First-principles data

* Sr₂Zn₂O₂SeTe (space group P3m1): DFT-r2SCAN hole effective mass mh* harmonically averaged over directions 0.341 m₀
* Ti₂Pt₂AlSb (space group I-42d): DFT-r2SCAN (remark: doubtful) hole effective mass mh* harmonically averaged over directions 0.994 m₀